Compound; Space group; Case; Functional; Result
AgCoCl2; No. 164; -; r2SCAN+rVV10; "maximum local magnetic moment 1.89 Bohr magnetons; magnetic polarization J 0.00 T; energy change from FM to the most stable non-FM ordering -1 meV per magnetic atom"
MgFe2F7; P1; -; r2SCAN+U; "crystallographic density Dx 3.82 g/cc; energy relative to competing phases 27 meV/atom"
ZrFe2Si2; No. 139; non-spin-polarized; DFT (r2SCAN); formation enthalpy -0.48 eV per atom
FeBrF; No. 14; -; r2SCAN+rVV10; cell volume per atom 19.0 Å³ per atom